Computed values

r²SCAN gives Ge7Si5 [C2, monoclinic] (remark: without LO-TO splitting) a top optical phonon of 467 cm⁻¹. SevenNet-0 (machine-learned potential) gives the V-Pb compound VPb3 [Pm-3n, cubic] (remark: without LO-TO splitting) a top optical phonon of 144 cm⁻¹. MACE-MPA-0 (machine-learned potential) gives θ-CuGa2 [P4/mmm, tetragonal] ((001) in-plane biaxial strain of -1.5%) (remark: without LO-TO splitting) a top optical phonon of 198 cm⁻¹. PET-OMat-S (machine-learned potential) gives Ga3As3N8 [Pm, monoclinic] (remark: without LO-TO splitting) a top optical phonon of 879 cm⁻¹. PET-MAD-S 1.6 (machine-learned potential) predicts that CuPb4Se4S4 [R3m, rhombohedral] (remark: without LO-TO splitting) has a top optical phonon of 290 cm⁻¹. PET-MAD-S 1.6 (machine-learned potential) predicts that rutile hafnia [P42/mnm, tetragonal] (remark: without LO-TO splitting) has a top optical phonon of 799 cm⁻¹. Measurements on HfO2 (monoclinic, P21/c) find a highest zone-centre phonon of 774 cm⁻¹ (highest Raman-active mode, Raman spectroscopy). MACE-MPA-0 (machine-learned potential) gives the Nb-In-Pb compound Nb6InPb [Pm-3, cubic] (remark: without LO-TO splitting) a top optical phonon of 119 cm⁻¹. rVV10 gives Mo4S3Te5 [P3m1, trigonal] (remark: without LO-TO splitting) a top optical phonon of 382 cm⁻¹. PBE+D3(BJ) gives BiTaC2 [P63mc] (remark: without LO-TO splitting) a top optical phonon of 743 cm⁻¹. LDA predicts that GaSe (gallium selenide) [C2/m, monoclinic] (remark: doubtful: it relaxed to a cell whose proportions differ from the given one's by over 8%; without LO-TO splitting) has a top optical phonon of 301 cm⁻¹. As measured, GaSe (ε, P-6m2) has a highest zone-centre phonon of 307.8 cm⁻¹ (298 K, A1' mode, Raman). non-SCC DFTB+LJ (tight binding) gives an isolated sheet of MoS2 (molybdenum disulphide) (uniaxial Δa/a0 = +1% at fixed transverse dimensions, with a the shortest lattice vector) (remark: without LO-TO splitting) a top optical phonon of 723 cm⁻¹. PET-OMat-S (machine-learned potential) gives MoVAl [I4mm] (remark: without LO-TO splitting) a top optical phonon of 350 cm⁻¹.